Simulation summary

Task: estimate the r2SCAN result for tantalum nitride [#187] (WC-type, (10$\bar{1}$0)[$\bar{1}$2$\bar{1}$0] shear, other stress components relaxed).
Answer: lowest phonon frequency (over a small supercell's wavevectors without the translations, negative if imaginary, at 24.5% shear strain) 2.83 THz

Q: What does optB88-vdW//rev-vdW-DF2 give for the reaction Sc(Me-amd)* + H* → Sc* + HMe-amd* on Sc/Si-terminated ScSi(010) (axes c < a < b) (HMe-amd: N,N'-dimethylacetamidine, Me-amd: N,N'-dimethylacetamidinate) (remark: the same calculation in rev-vdW-DF2 missed its lab check; the program warned about an electronic state)?
A: The activation barrier from the separately adsorbed reactants is 2.77 eV.

Task: estimate the HSE06 (partly with r²SCAN force constants) + T-matrix and Boltzmann transport result for a hafnium substitutional on gallium ($\mathrm{Hf_{Ga}}$) in monoclinic gallium oxide (octahedral Ga site, +1 charge state, free-carrier scattering neglected, defect concentration 1×10²⁰ cm⁻³, directionally averaged) (remark: the same calculation in r2SCAN missed its lab check on dopants that give free carriers).
Answer: lattice thermal conductivity at 300 K (with only the defect's mass change) 14.0 W/(m K)

Task: estimate the rev-vdW-DF2 result for the reaction Al(CH3)* + H* → Al* + CH4* on Mo(111).
Answer: Al-C distance in the transition state (breaking bond) 3.67 Å, C-H distance in the transition state (forming bond) 1.57 Å, magnitude of the transition state's imaginary frequency (rigid slab) 838 cm-1, net Bader charge on the adsorbate in the transition state 0.00 e and zero-point correction to the forward barrier -0.01 eV